Calculated properties

U3Rh4Ge4 [Immm] / r2SCAN / largest atomic moment 2.30 μB / magnetisation 0.00 T / size of the spin polarisation at Fermi level 0.0 % / lead of parallel spins over the best other order -29 meV per magnetic atom
tetragonal lithium chromium oxide (Li₂CrO₄) [I4̄2d, no. 122] / r²SCAN+U / density 2.67 g/cm³ / energy above competing phases 13 meV/atom [measured: Li2CrO4 (phenacite structure, R-3): density 2.426 g/cm³]
Cs3Sn2HO3 [P-3m1] / vdW-DF3-opt2 / volume 28.3 Å³/atom
monoclinic calcium lutetium phosphide (Ca₃Lu₂P₄) [C2/m, no. 12] / r²SCAN+rVV10 / density 4.21 g/cm³ / energy above competing phases 151 meV/atom / cohesive energy 4.73 eV/atom